Computed values

According to PBEsol, Ca2ZrTiO6 (I4/m) (remark: doubtful) has a m<sub>h</sub>* (harmonic average over directions) of 0.730 m_e.
According to PBEsol, HfMoPt<sub>8</sub> (P-1) (+2.4% [001] uniaxial strain) has a D(E) averaged from about 0.2 eV below to about 0.2 eV above E<sub>F</sub> of 1.036 states/eV per atom, a strain energy per atom of 7.233 meV atom⁻¹ and an axial stress under uniaxial loading (tensile positive) of 6.125 GPa.
At the LDA level, SnSSe (Cc) (-0.8% uniaxial strain along [010]) shows an average electron effective mass of 0.25 m_e.
At the PBE level, Zn<sub>3</sub>CdF<sub>8</sub> (Pm-3m) shows a mass per unit volume of 5.484 g cm⁻³, an average nearest-neighbor distance of 2.231 Å, a lattice parameter along the a axis of 5.186 Å and an average nearest-neighbor distance at the 8-coordinate Zn site of 2.224 Å.